At the r2SCAN level, MgCuAs (Pnma) shows a BTE-calculated LTC along the a axis at 300 K using r2SCAN of 1.11 W m⁻¹ K⁻¹, a κ_ph(300 K) parallel to b from the Peierls–Boltzmann equation at the r²SCAN level of 1.25 W m⁻¹ K⁻¹, a κ_L,c(300 K) from DFT (r2SCAN) + phonon BTE of 1.17 W m⁻¹ K⁻¹, a r2SCAN BTE mean free path Λ_50 at 50% thermal conductivity accumulation at 300 K of 16.2 nm, an average lattice thermal conductivity κ_L at 300 K without isotope scattering (Boltzmann transport equation, r2SCAN) of 1.18 W m⁻¹ K⁻¹ and a relative weight of four-phonon processes in the scattering of heat-conducting phonons at 300 K (r2SCAN Boltzmann transport) of 16.0 %.
According to r2SCAN, B3 BeSe has a BTE-calculated LTC along the a axis at 300 K using r2SCAN of 100.14 W m⁻¹ K⁻¹, a κ_ph(300 K) parallel to b from the Peierls–Boltzmann equation at the r²SCAN level of 100.14 W m⁻¹ K⁻¹, a κ_L,c(300 K) from DFT (r2SCAN) + phonon BTE of 100.14 W m⁻¹ K⁻¹, a r2SCAN BTE mean free path Λ_50 at 50% thermal conductivity accumulation at 300 K of 124.2 nm, an average lattice thermal conductivity κ_L at 300 K without isotope scattering (Boltzmann transport equation, r2SCAN) of 239.89 W m⁻¹ K⁻¹ and a relative weight of four-phonon processes in the scattering of heat-conducting phonons at 300 K (r2SCAN Boltzmann transport) of 8.0 %.
According to r2SCAN, La2O2Te (I4/mmm, #139) has a BTE-calculated LTC along the a axis at 300 K using r2SCAN of 9.64 W m⁻¹ K⁻¹, a κ_ph(300 K) parallel to b from the Peierls–Boltzmann equation at the r²SCAN level of 9.64 W m⁻¹ K⁻¹, a κ_L,c(300 K) from DFT (r2SCAN) + phonon BTE of 3.93 W m⁻¹ K⁻¹, a r2SCAN BTE mean free path Λ_50 at 50% thermal conductivity accumulation at 300 K of 25.6 nm, an average lattice thermal conductivity κ_L at 300 K without isotope scattering (Boltzmann transport equation, r2SCAN) of 7.87 W m⁻¹ K⁻¹ and a relative weight of four-phonon processes in the scattering of heat-conducting phonons at 300 K (r2SCAN Boltzmann transport) of 13.1 %.
At the r2SCAN level, Li2ZnSiTe4 (I-42m, #121) shows a BTE-calculated LTC along the a axis at 300 K using r2SCAN of 6.93 W m⁻¹ K⁻¹, a κ_ph(300 K) parallel to b from the Peierls–Boltzmann equation at the r²SCAN level of 6.93 W m⁻¹ K⁻¹, a κ_L,c(300 K) from DFT (r2SCAN) + phonon BTE of 3.26 W m⁻¹ K⁻¹, a r2SCAN BTE mean free path Λ_50 at 50% thermal conductivity accumulation at 300 K of 56.0 nm, an average lattice thermal conductivity κ_L at 300 K without isotope scattering (Boltzmann transport equation, r2SCAN) of 5.92 W m⁻¹ K⁻¹ and a relative weight of four-phonon processes in the scattering of heat-conducting phonons at 300 K (r2SCAN Boltzmann transport) of 15.7 %.
According to r2SCAN, Cu2ZnSnTe2Se2 (C2) (remark: without scattering by electrons) has a BTE-calculated LTC along the a axis at 300 K using r2SCAN of 6.35 W m⁻¹ K⁻¹, a κ_ph(300 K) parallel to b from the Peierls–Boltzmann equation at the r²SCAN level of 6.57 W m⁻¹ K⁻¹, a κ_L,c(300 K) from DFT (r2SCAN) + phonon BTE of 6.86 W m⁻¹ K⁻¹, an average lattice thermal conductivity κ_L at 300 K without isotope scattering (Boltzmann transport equation, r2SCAN) of 6.59 W m⁻¹ K⁻¹ and a largest eigenvalue of κ_lat (r2SCAN, phonon BTE, T = 300 K) of 6.88 W m⁻¹ K⁻¹.
According to r2SCAN, CdNb2O6 (Pbcn) has a BTE-calculated LTC along the a axis at 300 K using r2SCAN of 3.79 W m⁻¹ K⁻¹, a κ_ph(300 K) parallel to b from the Peierls–Boltzmann equation at the r²SCAN level of 3.08 W m⁻¹ K⁻¹, a κ_L,c(300 K) from DFT (r2SCAN) + phonon BTE of 5.52 W m⁻¹ K⁻¹, a r2SCAN BTE mean free path Λ_50 at 50% thermal conductivity accumulation at 300 K of 30.9 nm, an average lattice thermal conductivity κ_L at 300 K without isotope scattering (Boltzmann transport equation, r2SCAN) of 4.17 W m⁻¹ K⁻¹ and a relative weight of four-phonon processes in the scattering of heat-conducting phonons at 300 K (r2SCAN Boltzmann transport) of 5.0 %.
According to r2SCAN+rVV10, AgCuCdSiTe4 (I-4, #82) has a BTE-calculated LTC along the a axis at 300 K using r2SCAN of 2.10 W m⁻¹ K⁻¹, a κ_ph(300 K) parallel to b from the Peierls–Boltzmann equation at the r²SCAN level of 2.10 W m⁻¹ K⁻¹, a κ_L,c(300 K) from DFT (r2SCAN) + phonon BTE of 1.75 W m⁻¹ K⁻¹, a r2SCAN BTE mean free path Λ_50 at 50% thermal conductivity accumulation at 300 K of 89.0 nm, an average lattice thermal conductivity κ_L at 300 K without isotope scattering (Boltzmann transport equation, r2SCAN) of 2.01 W m⁻¹ K⁻¹ and a relative weight of four-phonon processes in the scattering of heat-conducting phonons at 300 K (r2SCAN Boltzmann transport) of 20.0 %.
According to r2SCAN, spinel Y2MgTe4 has a BTE-calculated LTC along the a axis at 300 K using r2SCAN of 3.87 W m⁻¹ K⁻¹, a κ_ph(300 K) parallel to b from the Peierls–Boltzmann equation at the r²SCAN level of 3.87 W m⁻¹ K⁻¹, a κ_L,c(300 K) from DFT (r2SCAN) + phonon BTE of 3.87 W m⁻¹ K⁻¹, a r2SCAN BTE mean free path Λ_50 at 50% thermal conductivity accumulation at 300 K of 123.5 nm, an average lattice thermal conductivity κ_L at 300 K without isotope scattering (Boltzmann transport equation, r2SCAN) of 3.93 W m⁻¹ K⁻¹ and a relative weight of four-phonon processes in the scattering of heat-conducting phonons at 300 K (r2SCAN Boltzmann transport) of 11.5 %.
At the r2SCAN level, rock-salt BaTe (Fm-3m) shows a BTE-calculated LTC along the a axis at 300 K using r2SCAN of 8.36 W m⁻¹ K⁻¹, a κ_ph(300 K) parallel to b from the Peierls–Boltzmann equation at the r²SCAN level of 8.36 W m⁻¹ K⁻¹, a κ_L,c(300 K) from DFT (r2SCAN) + phonon BTE of 8.36 W m⁻¹ K⁻¹, a r2SCAN BTE mean free path Λ_50 at 50% thermal conductivity accumulation at 300 K of 38.3 nm, an average lattice thermal conductivity κ_L at 300 K without isotope scattering (Boltzmann transport equation, r2SCAN) of 8.58 W m⁻¹ K⁻¹ and a proportion of the scattering of heat-conducting phonons due to four-phonon processes at 300 K with the r²SCAN meta-GGA of 21.71 %.
At the r2SCAN level, PbNb2O6 (C2/c, #15) shows a BTE-calculated LTC along the a axis at 300 K using r2SCAN of 2.60 W m⁻¹ K⁻¹, a κ_ph(300 K) parallel to b from the Peierls–Boltzmann equation at the r²SCAN level of 3.10 W m⁻¹ K⁻¹, a κ_L,c(300 K) from DFT (r2SCAN) + phonon BTE of 3.43 W m⁻¹ K⁻¹, a r2SCAN BTE mean free path Λ_50 at 50% thermal conductivity accumulation at 300 K of 18.6 nm, an average lattice thermal conductivity κ_L at 300 K without isotope scattering (Boltzmann transport equation, r2SCAN) of 3.05 W m⁻¹ K⁻¹ and a relative weight of four-phonon processes in the scattering of heat-conducting phonons at 300 K (r2SCAN Boltzmann transport) of 7.9 %.
According to r2SCAN, ferroelectric LiTaO3 has a BTE-calculated LTC along the a axis at 300 K using r2SCAN of 5.95 W m⁻¹ K⁻¹, a κ_ph(300 K) parallel to b from the Peierls–Boltzmann equation at the r²SCAN level of 5.95 W m⁻¹ K⁻¹, a κ_L,c(300 K) from DFT (r2SCAN) + phonon BTE of 8.29 W m⁻¹ K⁻¹, a r2SCAN BTE mean free path Λ_50 at 50% thermal conductivity accumulation at 300 K of 20.1 nm, an average lattice thermal conductivity κ_L at 300 K without isotope scattering (Boltzmann transport equation, r2SCAN) of 6.75 W m⁻¹ K⁻¹ and a relative weight of four-phonon processes in the scattering of heat-conducting phonons at 300 K (r2SCAN Boltzmann transport) of 7.0 %. Experimentally, LiTaO3 (R3c) has a thermal conductivity of 4.2 W/(m K) (single crystal).
At the r2SCAN level, β-Sr2SiO4 (P21/c) shows a BTE-calculated LTC along the a axis at 300 K using r2SCAN of 1.61 W m⁻¹ K⁻¹, a κ_ph(300 K) parallel to b from the Peierls–Boltzmann equation at the r²SCAN level of 2.33 W m⁻¹ K⁻¹, a κ_L,c(300 K) from DFT (r2SCAN) + phonon BTE of 1.60 W m⁻¹ K⁻¹, a r2SCAN BTE mean free path Λ_50 at 50% thermal conductivity accumulation at 300 K of 14.9 nm, an average lattice thermal conductivity κ_L at 300 K without isotope scattering (Boltzmann transport equation, r2SCAN) of 1.83 W m⁻¹ K⁻¹ and a relative weight of four-phonon processes in the scattering of heat-conducting phonons at 300 K (r2SCAN Boltzmann transport) of 12.5 %.
According to r2SCAN, CuZn2AlS4 (I-42m, #121) has a BTE-calculated LTC along the a axis at 300 K using r2SCAN of 12.30 W m⁻¹ K⁻¹, a κ_ph(300 K) parallel to b from the Peierls–Boltzmann equation at the r²SCAN level of 12.30 W m⁻¹ K⁻¹, a κ_L,c(300 K) from DFT (r2SCAN) + phonon BTE of 12.49 W m⁻¹ K⁻¹, a r2SCAN BTE mean free path Λ_50 at 50% thermal conductivity accumulation at 300 K of 279.2 nm, an average lattice thermal conductivity κ_L at 300 K without isotope scattering (Boltzmann transport equation, r2SCAN) of 12.51 W m⁻¹ K⁻¹ and a relative weight of four-phonon processes in the scattering of heat-conducting phonons at 300 K (r2SCAN Boltzmann transport) of 13.1 %.
At the r2SCAN level, SrMn2As2 (I4/mmm, #139) (remark: without scattering by spins) shows a BTE-calculated LTC along the a axis at 300 K using r2SCAN of 4.03 W m⁻¹ K⁻¹, a κ_ph(300 K) parallel to b from the Peierls–Boltzmann equation at the r²SCAN level of 4.03 W m⁻¹ K⁻¹, a κ_L,c(300 K) from DFT (r2SCAN) + phonon BTE of 1.82 W m⁻¹ K⁻¹, an average lattice thermal conductivity κ_L at 300 K without isotope scattering (Boltzmann transport equation, r2SCAN) of 3.30 W m⁻¹ K⁻¹ and a largest eigenvalue of κ_lat (r2SCAN, phonon BTE, T = 300 K) of 4.03 W m⁻¹ K⁻¹.
According to r2SCAN, Ba6Mg11F34 (P-1, #2) has a BTE-calculated LTC along the a axis at 300 K using r2SCAN of 1.81 W m⁻¹ K⁻¹, a κ_ph(300 K) parallel to b from the Peierls–Boltzmann equation at the r²SCAN level of 1.83 W m⁻¹ K⁻¹, a κ_L,c(300 K) from DFT (r2SCAN) + phonon BTE of 1.82 W m⁻¹ K⁻¹, a r2SCAN BTE mean free path Λ_50 at 50% thermal conductivity accumulation at 300 K of 24.7 nm, an average lattice thermal conductivity κ_L at 300 K without isotope scattering (Boltzmann transport equation, r2SCAN) of 1.78 W m⁻¹ K⁻¹ and a relative weight of four-phonon processes in the scattering of heat-conducting phonons at 300 K (r2SCAN Boltzmann transport) of 9.0 %.
According to r2SCAN, La3AlO6 (Cmc21, #36) has a BTE-calculated LTC along the a axis at 300 K using r2SCAN of 2.91 W m⁻¹ K⁻¹, a κ_ph(300 K) parallel to b from the Peierls–Boltzmann equation at the r²SCAN level of 2.29 W m⁻¹ K⁻¹, a κ_L,c(300 K) from DFT (r2SCAN) + phonon BTE of 4.10 W m⁻¹ K⁻¹, a r2SCAN BTE mean free path Λ_50 at 50% thermal conductivity accumulation at 300 K of 40.0 nm, an average lattice thermal conductivity κ_L at 300 K without isotope scattering (Boltzmann transport equation, r2SCAN) of 3.10 W m⁻¹ K⁻¹ and a relative weight of four-phonon processes in the scattering of heat-conducting phonons at 300 K (r2SCAN Boltzmann transport) of 6.9 %.